Computed values

Calculations on the P vacancy-F complex in the near-interface region of Al2O3 on In-terminated (001) InP (2.0 Å into the InP from interface 1, its upper cation-terminated (001) face against Al2O3) with HSE06 hybrid DFT (remark: one site in one model; includes a wider rearrangement of the stack; not checked against measurements) yield an energy gain on capture of a free F atom (positive if bound) without change of the charge state -1 of 4.60 eV and a binding energy with respect to free atomic fluorine (positive if favorable) for a Fermi level at the InP valence band edge of 4.92 eV.